First-principles data

Within r2SCAN-L, rhombohedral InPO2 [R-3m] is found to have an electronic density of states near the Fermi level (within about 0.2 eV) of 0.179 states/eV per atom and a mean Fermi speed of 8.796 10⁵ m/s.